Simulation summary

- CSO3ClF3 (space group P21/c): r2SCAN+rVV10 VB1–VB2 splitting 0.00 eV
- Y2SnF8 (space group C2/m): DFT (r2SCAN) VB1–VB2 splitting 2.56 eV
- RbCuCl4 (space group P21/c): r2SCAN+rVV10 VB1–VB2 splitting 0.00 eV
- CaLaGa3S7 (space group P21): DFT (r2SCAN) VB1–VB2 splitting 0.01 eV